Crystal  Space group  System  Method  Remark  Result
AgSn5  Fmmm  neutral Sn vacancy (13-fold site), 24-atom cell, Ag-rich  BEEF-vdW  doubtful: it includes the strain energy of another functional's geometry  energy of formation 0.23 eV
BiIn3Te4  I4/mmm  -  PET-MAD-S 1.6 (machine-learned potential)  -  polycrystalline shear modulus in the Voigt-Reuss-Hill approximation 15.19 GPa; polycrystalline Young's modulus (Hill) 40.25 GPa; C11 81.33 GPa; C12 23.33 GPa; C13 15.94 GPa; C33 73.15 GPa
V3Zn2O8  C2/m  Sb substituting for vanadium (Sb_{V}) (site 1 of 2), 1 out of 6  r²SCAN+D3(BJ)-ATM  -  total spin magnetic moment of the cell 2 μ_B; maximum local spin moment 1.425 μ_B
MgCaSrP2  Cmc21  -  OFR2  -  enthalpy of formation -1.17 eV/atom
CaPd4Bi2  P42/mnm  -  PBEsol  without LO-TO splitting  highest-frequency Γ mode without LO–TO splitting 185 cm⁻¹
InGa6AsSb6  P1  neutral Ga vacancy (site 3 of 6), 42-atom cell  r²SCAN  doubtful: the moment doesn't fit the electron count, so bands are partly filled on this k-mesh  calculated E_gap (HOMO-LUMO) 0.000 eV
AlFe5Mn2(100) slab  I4/mmm  film 7.7 angstroms in thickness  PBEsol  -  electronic density of states near the Fermi level (within about 0.2 eV) 1.298 states/eV per atom; spin polarisation near the Fermi level 11.02 %; maximum local spin moment 2.390 μ_B
CuAu3  I4/mmm  -  LDA  doubtful  electronic density of states near the Fermi level (within about 0.2 eV) 0.249 states/eV per atom
NiHf4Ge4  C2/m  -  HSE06  -  electronic density of states near the Fermi level (within about 0.2 eV) 0.383 states/eV per atom
Ga2Sr3As4  C2/c  -  HSE06  -  average volume per atom 27.1 Å3/atom
MnSb2  Pa-3  -  MS-PBEl  -  net magnetization 1.02 Bohr magnetons per atom
GaAl4BN6  P3  neutral Ga vacancy, 72-atom cell  HISS  -  calculated largest eigenvalue gap in the neighborhood of the Fermi level 2.613 eV; calculated E_gap (HOMO-LUMO) 2.001 eV; total spin magnetic moment of the cell 3 μ_B; maximum local spin moment 0.553 μ_B